DFT results

orthorhombic Hg3K2Se4 (space group Pbcn, No. 60), temperature: 300
functional: r2SCAN+rVV10
highest principal lattice thermal conductivity (LTC) at 300 K from an r2SCAN phonon BTE calculation: 0.47 W/m·K
average LTC at 300 K excluding isotope scattering, from r2SCAN Boltzmann transport calculations: 0.37 W/m·K
fractional four-phonon contribution to the inverse lifetime of heat-carrying phonons at 300 K from Boltzmann transport theory at the r2SCAN level: 30 %
r2SCAN BTE mean free path Λ_50 at 50% thermal conductivity accumulation at 300 K: 6.6 nm

wurtzite AlN (space group P63mc)
functional: G0W0 with spin-orbit coupling
computed bandgap energy: 6.36 eV
experimental value: band gap 6.2 eV (wurtzite, 298 K)

ScGeAsS2 (space group Pmn21)
functional: r2SCAN
K: 50 GPa
G: 35 GPa
Young's modulus E: 84 GPa

orthorhombic MoTaCsO6 (space group Ima2, No. 46)
functional: r2SCAN, of the electrons alone, at long wavelengths
index of refraction: 2.155
birefringence Δn: 0.141

Suzuki phase CdNa6Cl8
functional: HSE06
computed bandgap energy: 5.60 eV

tetragonal Ga2Na (space group P4/nmm, No. 129)
functional: PBE
total magnetic moment per atom: 0.00 Bohr magnetons per atom

orthorhombic ordered PtHg0.5Zn0.5 (space group Pmmm, No. 47)
functional: r2SCAN
total magnetic moment per atom: 0.00 Bohr magnetons per atom

orthorhombic LaCa2H2F5 (space group Imm2, No. 44)
functional: r2SCAN
pressure coefficient of the highest zone-center phonon frequency: 11.84 cm⁻¹ per GPa
Grüneisen parameter γ of the highest Γ-point mode: 1.06
pressure coefficient of the highest-frequency Raman-active mode: 11.84 cm⁻¹ per GPa
lowest Grüneisen coefficient of Brillouin-zone-centre vibrations with frequencies exceeding 50 cm⁻¹: 0.69
bulk modulus K under hydrostatic loading: 91 GPa
maximum zone-center phonon frequency without the nonanalytic correction: 1025 cm-1

FeB-type NiY
functional: r2SCAN
total magnetic moment per atom: 0.00 Bohr magnetons per atom

tetragonal CdCuKS2 (space group I-4m2, No. 119), element: Cu
functional: PBEsol, harmonic
minimum PBEsol ω_opt at Γ (< 0 if imaginary): -25 cm-1
highest Γ-point phonon frequency without LO-TO splitting (PBEsol): 271 cm-1
lowest phonon frequency at cell-doubling q-points (PBEsol, negative if imaginary): -35 cm-1
PBEsol frequency of the most unstable phonon mode (negative, or 0 if no mode is unstable): -35 cm-1
maximum phonon frequency (PBEsol): 298 cm-1

cubic IrCaP (space group P213, No. 198)
functional: r2SCAN
theoretical density: 7.40 g/cm3
formation energy with respect to competing phases: -92 meV atom⁻¹
cohesive energy per atom: 5.33 eV/atom
electronic density of states at the Fermi level N(E_F): 0.19 per eV per atom

CaMg2Ga2N4 (space group Cm)
functional: HSE06
computed minimum direct band gap: 2.87 eV

Re3SnAs6 (space group I4/mmm), element: Sn
functional: r2SCAN+rVV10, harmonic
1D u_rms(Sn) at 298 K (r2SCAN+rVV10): 0.063 Å

Li2ZnF4 (space group C2/m)
functional: HSE06
computed minimum direct band gap: 7.57 eV

tetragonal Ga6PtSr (space group P4/mmm, No. 123)
functional: r2SCAN+rVV10
theoretical density: 7.60 g/cm3
formation energy with respect to competing phases: -7 meV atom⁻¹
cohesive energy per atom: 3.84 eV/atom
electronic density of states at the Fermi level N(E_F): 0.25 per eV per atom

tetragonal In5Mg4 (space group I4/mmm, No. 139)
functional: r2SCAN
E_f: -0.09 eV/atom

orthorhombic LiBr·H2O (space group Pmma, No. 51)
functional: HSE06
computed minimum direct band gap: 5.90 eV

KGaAs (space group P4/nmm)
functional: r2SCAN, for the best-conducting or the mean polarisation
ħω at interband Im ε = 1 (best-conducting or mean polarization): 0.67 eV
lowest plasmon energy ħω_p (highest-conductivity or averaged polarization): 11.58 eV

monoclinic AlSO5H (space group C2/c, No. 15)
functional: r2SCAN+rVV10
theoretical density: 3.07 g/cm3
formation energy with respect to competing phases: -25 meV atom⁻¹
cohesive energy per atom: 4.98 eV/atom

orthorhombic SrI2 (space group Pnnm, No. 58), temperature: 300
functional: Boltzmann equation in PET-MAD, on a structure that the potential relaxed and DFT didn't
average lattice thermal conductivity at 300 K from the Boltzmann transport equation with a machine-learned potential: 0.55 W/m·K
κ_L along the highest-κ_L direction (BTE, MLIP, 300 K): 0.59 W/m·K
lattice thermal conductivity along the least conductive direction at 300 K (BTE, machine-learned potential): 0.51 W/m·K
lattice thermal conductivity anisotropy ratio κ_max/κ_min at 300 K (BTE, machine-learned potential): 1.16
average isotopically pure lattice thermal conductivity at 300 K (BTE, machine-learning potential): 0.55 W/m·K
mean relative phonon linewidth at 300 K (BTE, machine-learning potential): 5.7 %

orthorhombic ordered Cs2Sn0.5Si0.5P2 (space group I222, No. 23)
functional: r2SCAN
theoretical density: 3.75 g/cm3
formation energy with respect to competing phases: 20 meV atom⁻¹
cohesive energy per atom: 2.98 eV/atom

cubic TcNaO3 (space group Pm-3m, No. 221)
functional: r2SCAN
E_f: -1.77 eV/atom

SmO2H (space group R-3m)
functional: r2SCAN
remark: 4f levels left out
computed bandgap energy: 4.36 eV

RaBa (space group Fd-3m)
functional: r2SCAN
E_f: 0.01 eV/atom